First-principles data

VRh₂ [I4/mmm] | r²SCAN | θD from elastic constants 416.5 K
Mg₂TaO₃ [P3̄m1] | rSCAN | heat of formation -2.56 eV per atom